AMSET (on r2SCAN's bands) gives orthorhombic lanthanum gallate [Pnma] (wavelength: 193, thickness: 2000, diameter: 80, bias: 5, gap: HSE06, bands: semilocal) a mobility of electrons in the photodiode of 69.3 cm²/(V s) and a mobility of holes in the photodiode of 6.7 cm²/(V s).
AMSET (on r2SCAN's bands) gives Cd2Ge2AsP3 [C2] (wavelength: 670, thickness: 2000, diameter: 20, bias: 3, gap: HSE06, bands: semilocal) a mobility of electrons in the photodiode of 3157.8 cm²/(V s) and a mobility of holes in the photodiode of 474.7 cm²/(V s).